First-principles data

| Formula | System | Functional | Remark | Intensity-weighted band center in the harmonic approximation [cm⁻¹] | Harmonic wavenumber after deuteration (H → D) [cm⁻¹] |
|---|---|---|---|---|---|
| Si(100)-(2×1), with one NH2 and one H on each dimer, and every NH2 on the same side of the row | band of the umbrella of CH3 bonded to Si (3 modes per cell) at the reacting site after the step N-H* + SiMe3(NMe2) → N-SiMe3* + HNMe2, 1.2 nm² cell | r2SCAN+rVV10 | the product may have lower forms | 1259 | 1001 |
| α-cristobalite SiO2(101) with 4.9 single silanols per nm² | band of the bend of CH bonded to two C and Hf (mixed with the C-C stretch of CH bonded to two C and Hf; the highest in wavenumber of 5 such; 2 modes per cell) at the reacting site before the step O-Hf(C5H5)(NMe2)2* → O-HfH(C5H5)(NMe2)* + MeN=CH2 (earlier: HfCp(NMe2)3 binds at O-H and loses NMe2 as HNMe2), 1.6 nm² cell | r2SCAN+rVV10 | such values missed their lab check in r2SCAN+rVV10 | 1466 | 1349 |